DFT results

crystal, symmetry, case, theory, result
ZrNb2WO4(AsO4)4, P4, carriers: holes, DFT-HSE06, hole mass mh along the lowest-mass direction with the HSE06 hybrid functional 0.21 m_0; assured hole density-of-states effective mass (HSE06) 3.41 m_0; valence band complexity factor Nv*K* from HSE06 19.5; assured hole Fermi surface complexity factor (HSE06) 13.4; minimum vertical separation between the two highest valence bands near the VBM (HSE06) 0.25 eV
LaY2Ga, P4/mmm, -, DFT-r2SCAN, theoretical density 5.54 g/cm3; energy above the lowest-energy combination of other phases 73 meV per atom; cohesive energy of the solid 4.09 eV atom⁻¹; DOS at EF 0.55 per eV per atom
Sr3Pt3As2, R-3m, -, DFT-HSE06, theoretical density 9.07 g/cm3
La2MnHfO6 (lanthanum manganese hafnium oxide), P2_1/c, (100) face, r2SCAN+U, specific surface energy 1.27 J/m2